Computed values

| crystal | symmetry | case | functional | remark | E<sub>form</sub> [eV] |
|---|---|---|---|---|---|
| GaAlPSb | P3m1 | neutral Al-on-Ga antisite (site 3 of 3), 48-atom cell, from the pure elements | MS2 | doubtful: it includes the strain energy of another functional's geometry | -0.25 |
| Al<sub>3</sub>Fe<sub>5</sub>B<sub>2</sub> | P4/mbm | neutral aluminum vacancy defect (15-fold site), pure-element reservoirs, 40-atom supercell | SevenNet-l3i5 (machine-learned potential) | - | 2.72 |
| Fe<sub>4</sub>TaSc | F-43m | neutral antisite tantalum on the scandium sublattice, pure-element reservoirs, 24-atom supercell | HSE | doubtful: it includes the strain energy of another functional's geometry | 0.25 |
| NaCsSe | P4/nmm | neutral sodium vacancy defect, pure-element reservoirs, 24-atom supercell | GGA-PBEsol | - | 2.66 |